DFT results

Crystal	Symmetry	Method	Remark	Mixing enthalpy with respect to R3m MgCdZn2Te4 and R3m MgCdZn2Se4 [meV/atom]
Mg2Cd2Zn4Te5Se3	Pm	r²SCAN0	doubtful: it includes the strain energy of another functional's geometry	12.89